Computed values

## cubic Ar (111)/cubic BP (110) stack
r2SCAN+rVV10 with HSE06 band edges results
valence offset (film less substrate): -4.96 eV
conduction offset (film less substrate): 3.51 eV

## cubic LaB6 (111) on top of cubic AlAs (110)
r2SCAN+rVV10 with HSE06 band edges results
remark: this method failed a lab check: a barrier's change between two metals on one substrate
electron barrier: 0.929 eV
hole barrier: 1.05 eV

## tetragonal K2PdCl4 (111)/tetragonal SnO2 (100) stack
r2SCAN+rVV10 with HSE06 band edges results
valence offset (film less substrate): 1.24 eV
conduction offset (film less substrate): 1.43 eV

## tetragonal In (001)/cubic Mo (110) interface, fit 3
r2SCAN+rVV10 results
work of separation: 2.68 J/m²
shortest distance across: 2.81 Å
contact potential: -0.676 eV

## orthorhombic Si2CN4 (100)/trigonal GeO2 (10-11) interface
r2SCAN+rVV10 results
work of separation: 2.33 J/m²
shortest distance across: 1.60 Å
interface dipole: 0.286 eV

## Pm-3m ThTe(100) on P63/mcm Sc5Ge3(10-10)
r2SCAN+rVV10 results
work of separation: 2.61 J/m²
shortest distance across: 2.86 Å
contact potential: -0.624 eV

## Pbam Bi2Al4O9(100) on P63/mmc MoSe2(0001)
r2SCAN+rVV10 with HSE06 band edges results
valence offset (film less substrate): -0.376 eV
conduction offset (film less substrate): 2.08 eV

## HfS2/Cu2WS4 heterobilayer
r2SCAN+rVV10 results
binding energy: 12.4 meV/Å²
spacing: 3.25 Å
interface dipole: 0.0455 eV

## F-43m AlAs(110) on Fm-3m Ba2MgWO6(100), fit 3
r2SCAN+rVV10 with HSE06 band edges results
valence offset (film less substrate): 3.22 eV
conduction offset (film less substrate): 0.915 eV

## Al0.125Ga0.875As0.4375P0.5625–AlGaAs (18.75% Al) heterointerface, strained to GaAs (001)
HSE06 + SOC results
electron barrier from the first layer into the second: -0.0901 eV
hole barrier from the first layer into the second: -0.125 eV
calculated first layer's gap: 1.75 eV
calculated second layer's gap: 1.53 eV

## orthorhombic La2TiO5 (100)/tetragonal CuInS2 (110) stack, fit 2
r2SCAN+rVV10 with HSE06 band edges results
valence offset (film less substrate): -2.18 eV
conduction offset (film less substrate): 1.73 eV

## tetragonal AgGaSe2 (110)/hexagonal CuAlO2 (10-10) stack
r2SCAN+rVV10 with HSE06 band edges results
valence offset (film less substrate): 0.496 eV
conduction offset (film less substrate): -1.62 eV